According to r2SCAN meta-GGA, Sc₃Pd₇Si₄ (C2/m, No. 12) has a worst-axis ρ0λ of 33.1 ×10⁻¹⁶ Ω m².

According to HSE06 hybrid DFT, Ba₃FeO₄ (R3̄c, No. 167) has a largest sphere-integrated Fe moment magnitude of 3.21 Bohr magnetons and a largest sphere-integrated O moment magnitude of 0.13 Bohr magnetons.

At the r2SCAN meta-GGA level, Rh5Te8 (P-3m1) shows an incompressibility of 69 GPa.

According to r2SCAN meta-GGA, VWPt14 (P4/mmm) has a N(EF) of 0.95 per eV per atom.

At the r2SCAN meta-GGA level, Ca4Au3In (Pmmm) shows a wavelength at the reflectance minimum of 430 nm and a reflectance R(λ_dip) of 35 %.

According to r2SCAN with spin–orbit coupling, AgCd₂InS₄ (Cm, No. 8) has a spin splitting of the valence band of 0.00 meV, a k-linear spin-splitting coefficient of the valence band of 0.24 eV Å, a spin-orbit-induced spin splitting in the conduction band of 0.00 meV and a SOC-induced spin-splitting parameter α (conduction band) of 0.05 eV Å.

According to r2SCAN meta-GGA, Ba₂PaZrO₆ (P4/mmm, No. 123) has a worst-axis ρ0λ of 179 ×10⁻¹⁶ Ω m² and a spin polarization of the current of -48 %.

At the r2SCAN meta-GGA level, CrRh₇ (Fm3̄m, No. 225) shows a wavelength at the reflectance minimum of 390 nm and a reflectance R(λ_dip) of 70 %.

According to r2SCAN meta-GGA, ordered MgZrGa₀.₅Al₀.₅ (P6̄m2, No. 187) has a worst-axis ρ0λ of 39.7 ×10⁻¹⁶ Ω m².

At the r2SCAN meta-GGA level, Ca₂Rh₃PtGe₄ (P4̄m2, No. 115) shows a volume of 18 Å3/atom.

At the r2SCAN+rVV10 level, NaPb₂LaS₄ (I4/mmm, No. 139) shows an energy spacing of the two uppermost valence bands of 0.17 eV.

According to r2SCAN meta-GGA, LiBC4O8 (Pnma) has a density of states effective mass for electrons of 7.2 m₀, a conduction-band effective DOS at 300 K of 4.8e+20 cm⁻³, an energy separation between the two lowest conduction bands of 0.00 eV, an effective mass of a hole (m*h) of 14 m₀, a m*_DOS,h of 13 m₀ and a 300 K effective density of valence-band states NV of 1.2e+21 cm⁻³.